## CsAgPS3 [C2/m]
r2SCAN+rVV10 results
mean net atomic charge of Cs from Bader analysis: 0.82 e
mean net atomic charge of Ag from Bader analysis: 0.33 e
mean net atomic charge of P from Bader analysis: 1.33 e
mean net atomic charge of S from Bader analysis: -0.83 e

## FeCo6Ga3 intermetallic [P21/m]
DFT-r2SCAN results
mean net atomic charge of Fe from Bader analysis: 0.34 e
mean net atomic charge of Co from Bader analysis: -0.18 e
mean net atomic charge of Ga from Bader analysis: 0.25 e

## strontium calcium tungsten nitride (SrCa2WN4) [Pbca]
DFT-r2SCAN results
mean net atomic charge of Sr from Bader analysis: 1.52 e
mean net atomic charge of Ca from Bader analysis: 1.50 e
mean net atomic charge of W from Bader analysis: 2.25 e
mean net atomic charge of N from Bader analysis: -1.69 e

## Ca3ZnON2 [P4/mmm]
DFT-r2SCAN results
mean net atomic charge of Ca from Bader analysis: 1.48 e
mean net atomic charge of Zn from Bader analysis: 0.55 e
mean net atomic charge of O from Bader analysis: -1.52 e
mean net atomic charge of N from Bader analysis: -1.74 e

## YScPtAu intermetallic [P4mm]
DFT-r2SCAN results
mean net atomic charge of Y from Bader analysis: 1.73 e
mean net atomic charge of Sc from Bader analysis: 1.67 e
mean net atomic charge of Pt from Bader analysis: -1.84 e
mean net atomic charge of Au from Bader analysis: -1.56 e

## Sc3O2N [Immm]
DFT-r2SCAN results
mean net atomic charge of Sc from Bader analysis: 1.72 e
mean net atomic charge of O from Bader analysis: -1.55 e
mean net atomic charge of N from Bader analysis: -2.04 e

## ZrPd6Au intermetallic [P4/mmm]
DFT-r2SCAN results
mean net atomic charge of Zr from Bader analysis: 1.84 e
mean net atomic charge of Pd from Bader analysis: -0.27 e
mean net atomic charge of Au from Bader analysis: -0.20 e

## Ca2IrPt3Al4 intermetallic [P-4m2]
DFT-r2SCAN results
mean net atomic charge of Ca from Bader analysis: 1.45 e
mean net atomic charge of Ir from Bader analysis: -2.10 e
mean net atomic charge of Pt from Bader analysis: -2.81 e
mean net atomic charge of Al from Bader analysis: 1.91 e